Simulation summary

* bare W(110) versus amorphous SiO2 with 4.1 OH per nm², initial uptake of triethylaluminium with no inhibitor, precursor at 10 Pa: transition-state theory on optB88-vdW//r2SCAN+rVV10 (no better than guessing on published processes) (remark: r2SCAN+rVV10 missed its lab check on sticking probabilities; first steps on ideal surfaces, not a film's selectivity; one patch of a glass that a learned potential made; the slab has a lower form; this approach missed its lab check on selectivity; uptake on W(110) may be too high) log10 of the uptake rate on W(110) over that on SiO2 (150 °C) 0.0, log10 of the uptake rate on W(110) over that on SiO2 (250 °C) 0.0, log10 of the uptake rate on W(110) over that on SiO2 (350 °C) 0.0